DFT results

Compound  Space group  Case  Theory  Remark  Result
amorphous indium-gallium oxide (1:5 In:Ga)  -  In atom (bonded to 6 O; 3.32 Å from the defect) at an O vacancy with one H 2.8 Å away (charge -1; as H on metal; the missing O was bonded to 3 Ga; the metals nearest to the vacant site are Ga at 1.5 Å, Ga at 1.7 Å, Ga at 2.2 Å, Ga at 3.2 Å and Ga at 3.3 Å)  DFT (r2SCAN)  such values missed their lab check, which had only other elements; a learned potential made the glass; metals trap two of the electrons, and in HSE06 such forms are almost never as stable as charge +1  indium-115 quadrupolar coupling C_Q -151 MHz; electric field gradient asymmetry parameter 0.65
hydroxylated monoclinic ZrO2(001), with 7.5 bridging OH per nm²  -  surface O atom (bonded to H and 2 Zr, and to Hf of the adsorbate; 0.2 Å above the adsorbate-free surface's top heavy atom) beside the adsorbed product of the step O-HfCl3* + H2O → O-HfCl2(OH)* + HCl (earlier: HfCl4 binds at O-H and loses Cl as HCl), coverage 0.93 per nm²  r²SCAN on r²SCAN+rVV10 geometries  the product may have lower forms  initial-state Bader charge of O (no core hole) -1.39 e; atoms-in-molecules (AIM) charge on O with the core vacancy present and its charge counted -0.88 e
near-interface Si vacancy in Al2O3/Si(001)  -  4.6 Å into the Si from interface 2, the lower (001) face of Si against Al2O3, at a site bonded to 4 Si, Fermi level at the VBM of Si, against Si  hybrid DFT (HSE06)  one site in one model; not converged with the cell's size; not checked against measurements  E_f (q = -3) 6.81 eV
interstitial O near the interface of amorphous Al2O3 on amorphous In3GaZn2O8  -  6.2 Å into the amorphous In3GaZn2O8 from interface 2, bonded to 1 In + 2 O at charge +2, bonded to 2 In + 1 Zn at charge -2  HISS  one site in one model; shallow levels aren't counted; the defect moves or rebonds away from this site; its depth differs with its charge  lowest-formation-energy charge state with the Fermi level at the valence band edge of amorphous In3GaZn2O8 2 e; charge state of lowest formation energy at the conduction band minimum of amorphous In3GaZn2O8 -2 e
MgZnO2 (space group 26, Pmc2₁) with an Al concentration of 6.6×10²⁰ cm⁻³ on Mg sites (3.12% of them)  -  chemically ordered alloy, periodic neutral impurities, r2SCAN lattice of the undoped host, spin-orbit coupling neglected  DFT (r2SCAN)  not checked against measurements  dopant scattering strength for electrons 0.78 eV from the band edge at scattering vector 0.56 Å⁻¹, as rms matrix element times cell volume 56 eV Å³
cubic nickel silicide (Ni3Si)  Pm-3m, no. 221  neutral Ni monovacancy, rich limits from the elemental reference phases or the onset of spontaneous vacancy formation, neglecting secondary compound phases  PBEsol on r²SCAN geometries  not checked against measurements  formation energy under Ni-rich conditions 1.70 eV; formation energy under Si-rich conditions 1.00 eV
amorphous In-Ga-Zn oxide (In:Ga:Zn = 1:3:6)  -  H atom (neighbours Zn at 1.69 Å (which has 3 O), Zn at 1.72 Å (2 O); nearest O at 2.60 and 2.63 Å) at an O vacancy holding one H (charge -1; as H on metal; the missing O was bonded to 1 Ga and 3 Zn; nearest metals Zn at 1.5 Å, Ga at 1.7 Å, Zn at 2.0 Å, Zn at 2.3 Å and Ga at 3.5 Å)  DFT (r2SCAN)  such values missed their lab check, which had only other elements; a learned potential made the glass; metals trap two of the electrons, and in HSE06 such forms are almost never as stable as charge +1  ²H quadrupole coupling C_Q (eQV_zz/h) 0.053 MHz; electric field gradient asymmetry parameter 0.35
activated complex in the gas-phase protolytic reaction between GeCl(OH)3 and H2O that yields Ge(OH)4 and HCl  -  S = 0 pathway  ωB97X-D3(BJ)  -  breaking Ge–Cl bond length 2.75 Å; MBO(Ge–Cl) for the breaking bond 0.43; breaking H–O bond length 1.03 Å; MBO(H–O) for the breaking bond 0.77; r(Ge–O) for the bond being formed 1.95 Å; forming-bond Ge-O Mayer BO 0.62
O vacancy with 2 N in place of 2 O beside it near the interface of orthorhombic Hf0.5Zr0.5O2(100) on amorphous SiO2  -  offset 0.3 Å from interface no. 1 toward the interior of the orthorhombic Hf0.5Zr0.5O2  DFT (r2SCAN)  one site in one model; a metastable level in HSE06; the defect moves or rebonds away from this site; includes a wider rearrangement of the stack; the same calculation in HSE06 missed its lab check  CTL (+2/+1) relative to the o-Hf0.5Zr0.5O2 VBM 0.91 eV; CTL (+1/0) relative to the o-Hf0.5Zr0.5O2 VBM 0.95 eV
tetragonal molybdenum silicide (MoSi2)  I4/mmm, no. 139  cleavage through a sheet of Ir on Mo sites in the (001) plane, C11b structure, Ir sheet of 2.44 nm⁻² or 1 per 4 primitive surface cells, uncharged cell, fracture plane between atomic layers spaced 1.33 Å, Si outermost on each face, relaxed cleaved surface carrying the Ir  DFT (r2SCAN)  -  Bader charge on Ir -1.78 e; minimum Ir-Si distance 2.378 Å; z(Ir) − z(topmost host atom) -1.55 Å
amorphous InGaZnO4 with 6.9 OH groups per square nanometer  -  reaction O-TiCl3* + H2O → O-TiCl2(OH)* + HCl (co-reactant's ligand exchange; following O-H* + TiCl4 → O-TiCl3* + HCl; the grafted Ti is bonded to one O and one OH of the surface), A = 1.16 nm² per surface cell  RPBE//r²SCAN+rVV10  r2SCAN+rVV10 missed its lab check on barriers; one patch of a glass that a learned potential made  Ea, largest rise from a local minimum to a saddle point 0.54 eV; TS energy vs. separated reactants 0.55 eV; activation energy of the reverse step, largest rise from a minimum to a saddle 0.38 eV
gas-phase reaction of Al(N(CH3)2)3 with CH3 to form Al(CH3NCH2)(N(CH3)2)2 and CH4  -  -  ωB97X-D3(BJ)  -  activation entropy at 298 K and 1 bar relative to the separated reactants on the doublet surface -124.1 J/(mol K); ZPVE term in the enthalpy barrier for the doublet channel with respect to infinitely separated reactants -2.3 kJ/mol
bare m-HfO2(001) surface  -  N atom (bonded to 2 C and Si, and to Hf of the surface) of intact adsorbed SiMe2(NMe2)2, adsorption density 0.95 nm⁻²  r²SCAN+rVV10  the surface is metastable, as it has a lower form; a bond of the surface opens  d_min(N–C) 1.49 Å; maximum N–C bond length 1.50 Å; d(N–Si) 1.84 Å; N–Hf(surf) bond length 2.32 Å; z coordinate relative to the highest non-hydrogen atom of the slab without adsorbate 1.4 Å
interstitial F near the interface of amorphous HfO2 on amorphous InGaZn4O7  -  1.9 Å into the amorphous HfO2 from interface 1, bonded to 3 Hf at charge +1, bonded to 4 Hf at charge -1, Fermi level at the VBM of amorphous InGaZn4O7, against F2 molecules  DFT (r2SCAN)  one site in one model; not checked against measurements  E_f (q = -1) -1.41 eV
β-Ga2O3  -  complex of Fe on the Ga site and Cl on the O site, ground-state configuration in each charge state  DD-r²SCAN  the supercell may bias an open shell's anisotropy; not checked against measurements  lowest principal value of the defect elastic dipole, q = +1, Fermi energy at the valence-band maximum (expansion positive) 11.5 eV; P2 (principal elastic dipole components ordered P1 ≤ P2 ≤ P3, positive = expansive), q = +1, EF = E_VBM 13.4 eV; maximum eigenvalue of the elastic dipole tensor Pij for q = +1 and EF = E_VBM (positive = expansive) 18.5 eV
cubic Mo  Im-3m, no. 229  Ti-Cl pair (Ti on Mo's site and Cl on Mo's site), separated by 4.15 Å, their lattice sites by 4.46 Å, 2 host atoms adjacent to both, 108-site supercell  DFT (r2SCAN)  -  minimum Cl-Mo distance 2.49 Å; displacement of Cl from the ideal lattice site 0.43 Å
F_Se in free-standing puckered monolayer SnSe  -  -  rev-vdW-DF2  an unsure charge correction; such values missed their lab check  (-1/-2) double acceptor level above the valence band 1.53 eV; (-1/-2) double acceptor level below the conduction band -0.52 eV; vacuum-referenced (-1/-2) charge transition level -3.00 eV
substitutionally Ga-doped Zn2SnO4 (P4122) (12.5% of Zn sites, 3.1×10²¹ cm⁻³)  -  charge-neutral periodic doping, site bonded to 6 oxygen atoms, cell fixed to the undoped r2SCAN lattice, dopant site symmetry 2, no spin-orbit interaction  DFT (r2SCAN)  the same calculation in HSE06 missed its lab check; another form is close in energy, and other methods may prefer it  conduction-electron optical mass m_opt 0.594 m_e; unscreened plasma energy ħω_p 2.68 eV
α-cristobalite SiO2(101) with 4.9 single silanols per nm²  -  band of the O-C stretch of CH3 bonded to O (mixed with the bend of CH bonded to two C and Hf; 2 modes per cell) at the reacting site after the step O-H* + Hf(MeCp)2Me(OMe) → O-Hf(MeCp)2(OMe)* + CH4, 1.6 nm² cell  DFT-PBEsol  not checked against measurements; another conformer than in r2SCAN+rVV10; the product may have lower forms  infrared intensity per cell for polarization perpendicular to the surface 28 km/mol
boundary diffusion of S in hcp Ru along the (11-21)[1-100] symmetric tilt boundary  -  -  DFT (r2SCAN)  this method missed its lab check  segregation energy referenced to the solute's lowest-energy site in bulk Ru (negative values favor segregation) -1.40 eV
wurtzite AlN  P63mc  Mg on Al's site next to Zn on Al's site, in its lowest form at each charge  hybrid DFT (HSE06)  the spin is unsure; not checked against measurements  defect relaxation volume in charge state +1 at EF = E_VBM 9.7 Å3; charge-state +1 relaxation volume, Fermi level pinned to the conduction band edge 16.7 Å3; strain derivative of the defect formation energy, dE_f/dε, for biaxial tension in the (001) plane, q = +1, EF at the VBM -164 meV/%; dE_f/dε for uniaxial stress ∥ [100] (ε > 0 in tension, q = +1, EF = E_VBM, min. over orientations) -73 meV/%; maximum strain derivative of the defect formation energy over orientations, uniaxial tension along [100], charge state +1, Fermi level at the VBM -29 meV/%
bare α-Al2O3(0001)  -  reaction WCl5 → WCl4* + Cl* (dissociative adsorption), 1.37 nm² cell  r²SCAN+rVV10  -  TS bond length of the new W-O bond 2.10 Å; TS bond length of the new Cl-Al bond 2.11 Å; TS bond length of the scissile W-Cl bond 3.23 Å
addition channel of the gas-phase RuOF4 + H2S reaction leading to Ru(OH)(SH)F4  -  -  PBE0-D3(BJ)//ωB97X-D3(BJ)  not checked against measurements; spin-contaminated  molar reaction enthalpy ΔrH at T = 298 K -53.3 kJ/mol
3C-SiC  -  Y on the Si site, uncharged, spin magnetic moment 1 μB  DFT (r2SCAN)  -  Y–C distance to the 3 nearest C neighbors 2.21 Å; longitudinal force constant ΦL(Y–C) for the 3 C atoms nearest to Y 11.6 eV/Å²; 4th shortest Y–C interatomic distance 2.23 Å; bond-stretching force constant k between Y and its 4th closest C atom 9.7 eV/Å²
SiH3CH3* on Si-terminated C54-TiSi2(111) with 4.4 preadsorbed CH3CH(CH3)O* per nm²  -  in-plane cell area 1.36 nm²  rev-vdW-DF2  this method missed its lab check on clean surfaces; the surface itself rearranges; the layer rearranges into a lower form than its reference; an adsorbed state may be short-lived; the search may have missed a lower arrangement of the layer; it binds differently on the clean surface  E_ads − E_ads(clean surface), positive if weaker 0.23 eV
amorphous In2O3  -  In atom (bonded to 6 O; 3.69 Å from the defect) at interstitial H (charge -1; as a hydroxyl; nearest metals In at 2.7 Å, In at 2.8 Å, In at 2.9 Å, In at 3.2 Å and In at 3.7 Å)  HSE06 on r²SCAN geometries  such values missed their lab check, which had only other elements; a learned potential made the glass; metals trap two of the electrons, and in HSE06 such forms are almost never as stable as charge +1  indium-115 quadrupolar coupling C_Q -146 MHz
dissociation of adsorbed SiH2I2 into adsorbed SiH2I and adsorbed I on Ni-terminated δ-Ni2Si(100), axes ordered b < a < c, at a PF3 precoverage of 2.9 nm⁻²  -  in-plane cell area 1.05 nm²  harmonic transition-state theory on RPBE//rev-vdW-DF2  the layer rearranges into a higher form than its reference, and a lower one may exist; a pose with a barely broken bond is lower; an adsorbate has partly split; an adsorbed state may be short-lived; it may split as it lands  log10 of the forward rate coefficient in s⁻¹ at 200 °C 9.0; log10 of the forward rate coefficient in s⁻¹ at 300 °C 9.6; log10 of the forward rate coefficient in s⁻¹ at 400 °C 10.0
cleavage by aqueous H3PO4 of the Ta–N bond in a TaO(OH)2-NHTaO(OH)2 cluster modeling the oxidized surface of tantalum nitride  -  3 additional explicit water molecules, 1 M etchant, pathway in which the metal first binds the incoming group  r²SCAN-D4/SMD//B3LYP-D4  this method missed its lab check; no saddle was found, so a constrained structure stands in for it; includes the metal's uptake of water; the metal may hold too few waters; forms with a further bridge, which can be much lower, were left out  free energy at 25 °C of the third activated complex (cleavage of the Ta-N bond) with the separated reactants taken as zero -111.0 kJ/mol
the aqueous cleavage of the Ga-P bond of Ga(OH)2(H2O)-PH2 (a cluster model of GaP) by water  -  6 further explicit waters, in pure water, hydrolysis  PBE0-D3(BJ)/SMD//B3LYP-D4  this method missed its lab check; includes the metal's uptake of water; the metal may hold too few waters  free energy of the intermediate with respect to the isolated reactants at 25 °C (bond unbroken, no new group on the metal center except water) -3.0 kJ/mol
ZrO2 + 12.5 at.% Y (cation basis), orthorhombic Pbca, antipolar, with 3.12% of O sites empty to balance the dopant charge  -  polar-phase (111) in-plane lattice, ε∥ = 0%, this phase in its lowest-energy epitaxial orientation, single quasirandom Zr28Y4O62 supercell  DFT-PBEsol  not checked against measurements  shortest cell edge in the pseudocubic setting 5.074 Å; middle pseudocubic lattice parameter 5.139 Å; longest pseudocubic lattice constant 5.242 Å
Si-Si oxidation step for Si in HCl/H2O2/H2O solution (cluster model: SiH2(OH)-SiH3)  -  3 additional explicit water molecules, 1 M preassociated etchant, stepwise oxidation  ωB97M-V/SMD//B3LYP-D4  this method missed its lab check  electronic energy of the reactant complex relative to the isolated reactants -36.4 kJ/mol; ΔE_elec of TS1 (Si–O formation, H transfer) vs. separated reactants -1.0 kJ/mol; ΔEel (separated reactants → INT1 adduct) -13.3 kJ/mol; electronic energy change from the isolated reactants to transition state 2 (hydrogen transfer) -4.5 kJ/mol; ΔEel(separated reactants → adduct IM2) -8.3 kJ/mol; electronic energy of the third transition state relative to the separated reactants (2 Si-O bonds form, Si-Si breaks, O-O breaks and H transfer) 48.0 kJ/mol
amorphous indium gallium zinc oxide with an atomic ratio of In:Ga:Zn = 2:1:2  -  O atom (bonded to 1 In, 1 Ga and 1 Zn; 2.97 Å from the defect) at an O vacancy holding one H (charge +1; as H on metal; the missing O was bonded to 1 In, 1 Ga and 1 Zn; nearest metals Ga at 1.7 Å, In at 2.3 Å, Zn at 2.4 Å, In at 3.3 Å and Zn at 3.3 Å)  DFT (r2SCAN)  such values missed their lab check; a learned potential made the glass  C_Q (e²qQ/h) of ¹⁷O 4.02 MHz; electric field gradient asymmetry parameter 0.35